Simulation summary

wurtzite-type AlN with dysprosium substituted on 4.17% of the cation sites, cell and ions relaxed to zero stress, single Al46Dy2N48 SQS cell / HSE06 on r2SCAN+rVV10 geometries (remark: this method missed its lab check; 4f levels left out) / calculated band gap (counting any defect levels) 5.37 eV
wurtzite AlN with B on 25% of the cation sites, with the dopants filling whole columns along c, stress-free, Al36B12N48 cell / hybrid DFT (HSE06) (remark: this method missed its lab check) / calculated band gap (counting any defect levels) 5.86 eV
perovskite GdScO3, (001) film at 0% biaxial strain, space group Pnma / DD-PBE0 on r2SCAN+rVV10 geometries (remark: not checked against measurements; functionals give different space groups; 4f levels left out) / calculated band gap 6.63 eV
monoclinic (P21/c) Hf0.25Zr0.75O2 with Ba on 6.25% of the cation sites and compensating vacancies on 3.12% of the O sites, stress-free, one quasi-random Zr23Hf7Ba2O62 cell / hybrid DFT (HSE06) (remark: not checked against measurements) / calculated band gap (counting any defect levels) 5.32 eV
wurtzite GaN with Mg on 33.3% of the cation sites and Nb on 16.7% of the cation sites, stress-free, one quasi-random Ga24Mg16Nb8N48 cell / HSE06 on r2SCAN+rVV10 geometries (remark: this method missed its lab check) / calculated band gap (counting any defect levels) 2.31 eV
h-BN-like Al0.75Sc0.25N with 8.33% La substitution on the cation sublattice, layers constrained to be planar, cell and ions relaxed to zero stress, single Al32Sc12La4N48 SQS cell / HSE06 on r2SCAN+rVV10 geometries (remark: this method missed its lab check) / calculated band gap (counting any defect levels) 2.61 eV
wurtzite-type Al0.75Sc0.25N with lanthanum substituted on 16.7% of the cation sites, (0001) film, εxx = εyy = -1%, single SQS cell (Al28Sc12La8N48) / HSE06 on r2SCAN+rVV10 geometries (remark: this method missed its lab check) / calculated band gap (counting any defect levels) 3.28 eV
La- and Ta-codoped o-Hf0.5Zr0.5O2 (Pca2₁), La at 6.25% and Ta at 6.25% of the cation sublattice, zero stress, single Hf14Zr14La2Ta2O64 SQS, homogeneous polarization switching via Pbcm, O ions crossing the cation planes / HSE06 on r2SCAN+rVV10 geometries / calculated band gap (at the transition state) 5.14 eV